Simulation summary

reduced-density amorphous InGaZnO4 (ρ = 5.53 g cm⁻³), mean spectrum of 8 random O atoms, non-defective cell, melt-quench realization 4, spectrum broadened by 1 eV, photon energies calibrated using the experimental ZnO peak by LAK with a full core hole on r2SCAN geometries (remark: not checked against measurements; a learned potential made the glass) -> O K-edge absorption cross section at the 1st of 2 peaks 0.88 Mb, peak absorption cross section at the oxygen K edge (2nd peak out of 2) 0.79 Mb